Simulation summary

monoclinic K<sub>3</sub>Pr<sub>2</sub>AcS<sub>6</sub> (space group #12) was studied in r2SCAN+rVV10 (remark: 4f levels left out), where its calculated band gap equals 2.75 eV.

Within DFT-HSE06, In3SeS3 (space group I-43m) is found to have a calculated band gap of 0.00 eV.

Within DFT-r2SCAN, orthorhombic Ag<sub>5</sub>SbSe<sub>4</sub> (space group #36) is found to have a calculated band gap of 0.46 eV.

Within DFT-HSE06, Ag2MnCl4 (space group I-42m) is found to have a calculated band gap of 3.66 eV.